Calculated properties

Formula & Symmetry & Case & Method & Result \\
\hline
Ni15ZnSi24 & P3m1 & - & r²SCAN & magnetic moment 0.00 μB/atom \\
Nb$_7$Fe$_6$ μ phase & - & - & r²SCAN & largest atomic moment 2.44 μB; magnetisation 0.00 T; size of the spin polarisation at Fermi level 0.00 %; lead of parallel spins over the best other order -55 meV per magnetic atom \\
Be8Sn7GeAs12P4 & P1 & (012) surface & r²SCAN & surface energy 0.86 J/m2 \\
tetragonal MnNi$_{15}$Al$_4$ & P4/mmm & - & r²SCAN & magnetic moment 0.46 μB/atom \\
tetragonal Sc$_3$Si$_2$ & P4/mbm & - & r2SCAN+rVV10 & density 3.29 g/cm³; energy above competing phases 54 meV/atom; cohesive energy 5.24 eV/atom; states at Fermi level 0.76 per eV per atom \\
tetragonal ZrCuGa$_2$ & P4/mmm & (212)-oriented surface & r²SCAN & surface energy 1.67 J/m2 \\
tetragonal Y$_2$O$_2$Te & I4/mmm & (100)-oriented surface & r2SCAN+rVV10 & semilocal ionisation energy 4.02 eV; semilocal electron affinity 2.59 eV \\
Zr2InC MAX phase & P63/mmc & - & r2SCAN, from the Fermi surface & mean plasma frequency 3.83 eV \\